| compound | space group | theory | result |
|---|---|---|---|
| In3PTe3 | No. 31 | r²SCAN+rVV10 | elastic tensor component C11 71.7 GPa; elastic tensor component C12 11.8 GPa; elastic tensor component C13 26.4 GPa; elastic tensor component C22 60.3 GPa; elastic tensor component C23 26.3 GPa; elastic tensor component C33 50.6 GPa |
| BaNpO4(OH)·H2O | No. 2 | r²SCAN | elastic tensor component C45 1.3 GPa; elastic tensor component C46 5.1 GPa; elastic tensor component C56 0.0 GPa |
| SrGaNbO5 (strontium gallium niobium oxide) | No. 15 | r²SCAN | elastic tensor component C11 165 GPa; elastic tensor component C12 73.2 GPa; elastic tensor component C13 71.2 GPa; elastic tensor component C22 251 GPa; elastic tensor component C23 86.8 GPa; elastic tensor component C33 231 GPa |
| Ba2Cu3MgF14 (barium copper magnesium fluoride) | No. 2 | r²SCAN | elastic tensor component C44 29.9 GPa; elastic tensor component C55 28.4 GPa; elastic tensor component C66 17.0 GPa; elastic tensor component C14 -2.4 GPa; elastic tensor component C15 -0.4 GPa; elastic tensor component C16 -6.1 GPa |
| Ba-Au compound BaAu5 | No. 191 | r²SCAN | elastic tensor component C11 101 GPa; elastic tensor component C12 77.1 GPa; elastic tensor component C13 87.0 GPa; elastic tensor component C33 158 GPa; elastic tensor component C44 20.4 GPa |
| C5H4N2O5Pb | No. 14 | r²SCAN+rVV10 | elastic tensor component C11 68.5 GPa; elastic tensor component C12 54.2 GPa; elastic tensor component C13 27.4 GPa; elastic tensor component C22 118 GPa; elastic tensor component C23 20.6 GPa; elastic tensor component C33 41.1 GPa |
| Mg-Ag-Au compound MgAg2Au8 | No. 12 | r²SCAN | elastic tensor component C44 42.6 GPa; elastic tensor component C55 23.3 GPa; elastic tensor component C66 41.9 GPa; elastic tensor component C15 -5.4 GPa; elastic tensor component C25 -1.3 GPa; elastic tensor component C35 7.2 GPa |
| C4H4CdN4O6 | No. 14 | r²SCAN+rVV10 | elastic tensor component C46 -2.2 GPa |
| disodium tellurite | No. 14 | r²SCAN | elastic tensor component C44 23.0 GPa; elastic tensor component C55 29.7 GPa; elastic tensor component C66 30.4 GPa; elastic tensor component C15 -8.5 GPa; elastic tensor component C25 2.2 GPa; elastic tensor component C35 -5.7 GPa |
| C7H7MnN7O | No. 9 | r²SCAN+rVV10 | elastic tensor component C11 32.3 GPa; elastic tensor component C12 12.3 GPa; elastic tensor component C13 20.5 GPa; elastic tensor component C22 23.0 GPa; elastic tensor component C23 8.2 GPa; elastic tensor component C33 27.5 GPa |
| Y3Ag4Ge4 (yttrium silver germanide) | No. 71 | r²SCAN | elastic tensor component C44 54.6 GPa; elastic tensor component C55 44.3 GPa; elastic tensor component C66 69.0 GPa |
| Mn2TaSi | Fm-3m | r²SCAN | elastic tensor component C11 401 GPa; elastic tensor component C12 187 GPa; elastic tensor component C44 146 GPa |
| Ca2PdAg | P4/mmm | r²SCAN | elastic tensor component C11 79.3 GPa; elastic tensor component C12 35.6 GPa; elastic tensor component C13 35.2 GPa; elastic tensor component C33 69.5 GPa; elastic tensor component C44 23.5 GPa; elastic tensor component C66 22.8 GPa |
| SrMg4Si2 (strontium magnesium silicide) | No. 136 | r²SCAN | elastic tensor component C11 95.3 GPa; elastic tensor component C12 27.2 GPa; elastic tensor component C13 24.3 GPa; elastic tensor component C33 117 GPa; elastic tensor component C44 37.6 GPa; elastic tensor component C66 28.3 GPa |
| Heusler LiAg2Sn | - | r²SCAN | elastic tensor component C11 75.6 GPa; elastic tensor component C12 66.1 GPa; elastic tensor component C44 42.4 GPa |
| ZnFe(PO4)2 | No. 11 | r²SCAN+U | elastic tensor component C44 42.1 GPa; elastic tensor component C55 38.8 GPa; elastic tensor component C66 16.5 GPa; elastic tensor component C15 4.0 GPa; elastic tensor component C25 -0.1 GPa; elastic tensor component C35 7.6 GPa |
| ordered Ba1.5Ca0.5Pd | No. 12 | r²SCAN+rVV10 | elastic tensor component C44 6.2 GPa; elastic tensor component C55 5.4 GPa; elastic tensor component C66 9.6 GPa; elastic tensor component C15 2.1 GPa; elastic tensor component C25 1.3 GPa; elastic tensor component C35 5.0 GPa |
| Mg4RhIrSi2 (magnesium rhodium iridium silicide) | No. 187 | r²SCAN | elastic tensor component C11 253 GPa; elastic tensor component C12 114 GPa; elastic tensor component C13 44.2 GPa; elastic tensor component C33 138 GPa; elastic tensor component C44 72.9 GPa |
| C26H38N6S2 | No. 2 | r²SCAN+rVV10 | elastic tensor component C45 0.3 GPa; elastic tensor component C46 -0.2 GPa; elastic tensor component C56 2.9 GPa |
| Ti8C3N2 | No. 12 | r²SCAN | elastic tensor component C11 392 GPa; elastic tensor component C12 86.8 GPa; elastic tensor component C13 85.6 GPa; elastic tensor component C22 379 GPa; elastic tensor component C23 86.8 GPa; elastic tensor component C33 344 GPa |
| K2BaS12O12 | No. 13 | r²SCAN | elastic tensor component C46 -0.4 GPa |
| Ti2Te | C2/m | r²SCAN | elastic tensor component C11 140 GPa; elastic tensor component C12 42.1 GPa; elastic tensor component C13 40.7 GPa; elastic tensor component C22 108 GPa; elastic tensor component C23 42.7 GPa; elastic tensor component C33 134 GPa |
| Y4GaS2 | Cmcm | r²SCAN | elastic tensor component C11 125 GPa; elastic tensor component C12 63.2 GPa; elastic tensor component C13 40.6 GPa; elastic tensor component C22 117 GPa; elastic tensor component C23 56.5 GPa; elastic tensor component C33 138 GPa |
| ScHf4N5 (scandium hafnium nitride) | No. 87 | r²SCAN | elastic tensor component C16 37.3 GPa |
| C16H14K2N6O5 | No. 5 | r²SCAN+rVV10 | elastic tensor component C11 29.7 GPa; elastic tensor component C12 11.2 GPa; elastic tensor component C13 10.1 GPa; elastic tensor component C22 25.0 GPa; elastic tensor component C23 16.0 GPa; elastic tensor component C33 19.7 GPa |
| Ti5RhZn4 | P4/mmm | r²SCAN | elastic tensor component C11 151 GPa; elastic tensor component C12 131 GPa; elastic tensor component C13 120 GPa; elastic tensor component C33 149 GPa; elastic tensor component C44 81.7 GPa; elastic tensor component C66 97.4 GPa |
| Mg2FeWO6 (magnesium iron tungsten oxide) | No. 14 | r²SCAN+U | elastic tensor component C44 75.0 GPa; elastic tensor component C55 83.4 GPa; elastic tensor component C66 64.8 GPa; elastic tensor component C15 7.7 GPa; elastic tensor component C25 7.1 GPa; elastic tensor component C35 -4.6 GPa |
| La-Ag compound La3Ag | No. 44 | r²SCAN | elastic tensor component C44 9.9 GPa; elastic tensor component C55 14.5 GPa; elastic tensor component C66 19.3 GPa |
| Ir2GeAs | No. 26 | r²SCAN | elastic tensor component C11 299 GPa; elastic tensor component C12 141 GPa; elastic tensor component C13 123 GPa; elastic tensor component C22 276 GPa; elastic tensor component C23 133 GPa; elastic tensor component C33 373 GPa |
| La-Rh-Cu compound La8RhCu2 | No. 12 | r²SCAN | elastic tensor component C44 15.6 GPa; elastic tensor component C55 9.7 GPa; elastic tensor component C66 22.1 GPa; elastic tensor component C15 2.7 GPa; elastic tensor component C25 0.7 GPa; elastic tensor component C35 -4.0 GPa |
| Co-Al compound Co7Al12 | No. 2 | r²SCAN | elastic tensor component C44 102 GPa; elastic tensor component C55 103 GPa; elastic tensor component C66 106 GPa; elastic tensor component C14 5.6 GPa; elastic tensor component C15 5.6 GPa; elastic tensor component C16 0.9 GPa |
| calcium hydrogen difluoride | No. 70 | r²SCAN | elastic tensor component C44 23.0 GPa; elastic tensor component C55 15.1 GPa; elastic tensor component C66 47.0 GPa |